Compound, System, Theory, Result
aniline adsorbed on α-cristobalite SiO2(101) with 4.9 Si-CH3 per nm², molecularly adsorbed at 0.61 per nm², r²SCAN+rVV10, smallest H-acceptor separation among adsorbate-donated N-H···O hydrogen bonds 2.26 Å
"EtNH2 adsorbed on hydroxylated α-Al2O3(0001), with 15.3 bridging OH per nm²", molecularly adsorbed at 0.73 per nm², r²SCAN+rVV10, "shortest hydrogen bond donated by surface O-H groups, H···N distance 1.95 Å; largest-magnitude change in N-H bond length on adsorption (signed) 0.010 Å"
benzaldehyde adsorbed on β-Si3N4(0001) with 6.0 F and 6.0 NH per nm², molecularly adsorbed at 0.67 per nm², r²SCAN+rVV10, "shortest hydrogen bond donated by surface N-H groups, H···O distance 2.11 Å; largest change in d(C–C) from the free to the adsorbed molecule -0.012 Å"
"Ti(NMe2)4 adsorbed on Si(100)-(2×1), with one NH2 and one H on each dimer, and every NH2 on the same side of the row", "coverage 0.85 per nm², intact", r²SCAN+rVV10, d_min(H···N) for N-H···N hydrogen bonds donated by the surface 2.21 Å; largest-magnitude change in Ti-N bond length on adsorption (signed) 0.011 Å
HBr* on rutile SnO2(110) fluorinated with 4.7 on-top and 4.7 bridging F per nm², molecularly adsorbed at 0.78 per nm², r²SCAN+rVV10, smallest H-acceptor separation among adsorbate-donated Br-H···F hydrogen bonds 1.99 Å; largest-magnitude change in Br-H bond length on adsorption (signed) 0.012 Å